Simulation summary

At the DFT-r2SCAN level, As replacing N next to P replacing N in α-GaN (lowest formation energy configuration for each q) (remark: not checked against measurements) shows a relaxation volume (charge +1, Fermi level at the valence band top) of 30.9 Å³, a relaxation volume (charge +1, Fermi level at the conduction band bottom) of 36.6 Å³, a slope of the formation energy with tensile biaxial strain in the (001) plane (charge +1, Fermi level at the valence band top) of -524 meV/%, a slope of the formation energy with tensile strain under uniaxial stress along [100] (charge +1, Fermi level at the valence band top, minimum over orientations) of -217 meV/% and a slope of the formation energy with tensile strain under uniaxial stress along [100] (charge +1, Fermi level at the valence band top, maximum over orientations) of -97 meV/%.
According to DFT-HSE06, interstitial Ge in cubic Sc2O3 (Ia-3) (in the lowest form on its migration path) (remark: not checked against measurements) has a relaxation volume (charge 0) of 15.8 Å³.
At the DFT-r2SCAN level, P replacing Si next to a vacancy on the O sublattice in zircon (ZrSiO4) (lowest formation energy configuration for each q) (remark: the spin is unsure; not checked against measurements) shows a relaxation volume (charge -1, Fermi level at the valence band top) of -1.4 Å³, a relaxation volume (charge -1, Fermi level at the conduction band bottom) of -5.8 Å³, a slope of the formation energy with tensile biaxial strain in the (001) plane (charge -1, Fermi level at the valence band top) of 65 meV/%, a slope of the formation energy with tensile strain under uniaxial stress along [100] (charge -1, Fermi level at the valence band top, minimum over orientations) of 12 meV/% and a slope of the formation energy with tensile strain under uniaxial stress along [100] (charge -1, Fermi level at the valence band top, maximum over orientations) of 50 meV/%.
At the DFT-HSE06 level, vanadium replacing Ga in β-Ga2O3 (lowest formation energy configuration for each q) (remark: not checked against measurements) shows a relaxation volume (charge +1, Fermi level at the valence band top) of -1.0 Å³ and a relaxation volume (charge +1, Fermi level at the conduction band bottom) of 6.5 Å³.
According to DFT-r2SCAN, Ga replacing Si next to a vacancy on the C sublattice in 4H-SiC (P63mc) (lowest formation energy configuration for each q) (remark: not checked against measurements) has a relaxation volume (charge 0) of 2.0 Å³, a slope of the formation energy with tensile biaxial strain in the (001) plane (charge 0) of 53 meV/%, a slope of the formation energy with tensile strain under uniaxial stress along [100] (charge 0, minimum over orientations) of 14 meV/% and a slope of the formation energy with tensile strain under uniaxial stress along [100] (charge 0, maximum over orientations) of 35 meV/%.
According to DFT-PBEsol, W on Ta's site next to a vacancy of Ta in θ-TaN (P-6m2) (in the lowest form on its migration path) (remark: a rival form or path lies close; not checked against measurements) has a relaxation volume of -5.4 Å³.
According to RPBE, P diffusing interstitially in Co (Fm-3m) (ferromagnetic, highest saddle for three-dimensional migration, coordination number 6 of P by Co, host Co off the lattice sites) (remark: rough, from a coarse k-mesh) has a relaxation volume of 16.4 Å³.
At the DFT-r2SCAN level, He migration by the interstitial mechanism in MoN (Pnma) (at the highest saddle for diffusion along [010], He next to 2 Mo and 2 N) (remark: rough, from a coarse k-mesh) shows a relaxation volume of 9.0 Å³.
At the DD-r2SCAN level, S on O's site next to interstitial Cu in monoclinic HfO2 (P21/c) (in its lowest form at each charge) (remark: not checked against measurements) shows a relaxation volume (charge -1, Fermi level at the valence band top) of 23.8 Å³, a relaxation volume (charge -1, Fermi level at the conduction band bottom) of 22.6 Å³, a slope of the formation energy with tensile biaxial strain in the (001) plane (charge -1, Fermi level at the valence band top) of -265 meV/% and a slope of the formation energy with tensile strain under uniaxial stress along [100] (charge -1, Fermi level at the valence band top) of -234 meV/%.
According to DFT-HSE06, C replacing O next to Mg replacing Zr in monoclinic ZrO2 (P21/c) (lowest formation energy configuration for each q) (remark: not checked against measurements) has a relaxation volume (charge 0) of 0.6 Å³.
According to DFT-HSE06, Hf on Al's site next to a vacancy of Al in alpha-Al2O3 (R-3c) (in its lowest form at each charge) (remark: not checked against measurements) has a relaxation volume (charge 0) of 13.0 Å³.
According to DD-r2SCAN, Na on Ca's site next to Na on Ca's site in CaF2 (Fm-3m) (in its lowest form at each charge) (remark: the spin is unsure; not checked against measurements) has a relaxation volume (charge 0) of 3.8 Å³.